Simulation summary

## Na2PdSe2 (Cmc2_1, No. 36), Cl on the Se site (site 2 of 2), 8.33% Cl-doped
optB88-vdW results
net spin magnetic moment per cell: 0.947 μB
largest local magnetic moment (spin contribution): 0.194 μB

## FO4VZr (C2/m, No. 12), neutral Zr antisite on the vanadium site, 28-atom cell, μi = μi(pure element)
r2SCAN+rVV10 results
formation energy E_f: 0.98 eV

## C4MoTi4 (I4/m, No. 87)
HSEsol+SOC results
density of states within about 0.2 eV of the Fermi energy: 0.342 states/eV per atom

## PdPt3Ge2 (Pmc21)
r2SCAN+SOC results
density of states within about 0.4 eV of the Fermi energy: 0.201 states/eV per atom